formula  symmetry  theory  remark  result
BaSrLa8Mg2  I4/mmm  HSE06  -  theoretical energy band gap 0.00 eV
CsTcCl6  R-3m  r2SCAN+D3(BJ)  doubtful: the average over energy may be far from the value at the Fermi level itself, and can even change the other way  near-Fermi-level density of states (DOS, window half-width ≈ 0.4 eV) 0.880 states/eV per atom